Calculations on the (010) surface of YGaAl2N4 (space group C2/m) (6.1 Å film) with DFT (PBEsol) (remark: doubtful: the cells may differ in a second way, such as a distortion that only some of them made, so their differences needn't come from the stated change) yield an ionization potential of 3.84 eV.
Calculations on a freestanding sheet of BiSb$_3$Se$_2$Te$_4$ (space group Cm) (layer count 1) with r2SCAN+D3(BJ) yield an ionization potential of 5.18 eV.
With DFT (PBE), we obtain for InGaPSb(11$\bar{2}$0) surface (space group P3m1) (film 6.4 angstroms in thickness) an ionization potential of 4.89 eV.
With PBE+D3(BJ), we obtain for a sheet of WMoSe3Te (space group C2/m) (2 layers) an ionization potential of 4.48 eV.